LAK on r2SCAN geometries run on amorphous InGaZnO4, Ga atom (bonded to 5 O; to 4 O without the defect; 3.13 Å from the defect) at interstitial H (charge +1; as a hydroxyl; nearest metals Ga at 2.4 Å, Ga at 2.5 Å, Zn at 2.7 Å, Ga at 3.0 Å and Ga at 3.1 Å) (remark: such values missed their lab check; a learned potential made the glass) finished: C_Q(⁷¹Ga) = 8.7 MHz